Calculated properties

r2SCAN+rVV10 gives GaInSe [P2$_1$/m] a theoretical band gap of 0.00 eV. HSE06 predicts that SrLiAs [Pnma] has a theoretical band gap of 1.69 eV. r2SCAN+rVV10 predicts that ScZrO2N [Ibca] has a theoretical band gap of 2.71 eV. HSE06 predicts that AgNdBaTe$_3$ [Cmcm] (remark: 4f levels left out) has a theoretical band gap of 1.31 eV. r2SCAN+U predicts that TiZn$_4$O$_5$ [P6$_3$/mmc] has a theoretical band gap of 0.00 eV. r²SCAN gives Sc$_3$GdO$_6$ [P2$_1$/m] a theoretical band gap of 3.12 eV. r²SCAN gives Zn$_3$CuMg [P6$_3$/mmc] a theoretical band gap of 0.00 eV. r²SCAN predicts that V$_6$MgS$_{12}$ [P2$_1$/m] has a theoretical band gap of 0.00 eV. HSE06 gives K2TaTcO5F [Cmmm] a theoretical band gap of 2.25 eV. r²SCAN gives Ru$_3$O$_6$H [Pmn2$_1$] a theoretical band gap of 0.00 eV. r2SCAN+rVV10 gives Y2CoSe2F4 [R3m] a theoretical band gap of 0.86 eV. HSE06 gives NaAgMoO4 [Imma] a theoretical band gap of 3.95 eV. r²SCAN predicts that K2CuMn2HS4 [C2/m] has a theoretical band gap of 2.00 eV. r²SCAN predicts that Fe$_2$ScYSi$_2$ [P4/nmm] has a theoretical band gap of 0.00 eV. HSE06 predicts that PdTiF6 [Fm-3m] has a theoretical band gap of 4.39 eV. HSE06 gives Fe$_2$SiO$_4$ [I-42d] a theoretical band gap of 2.80 eV.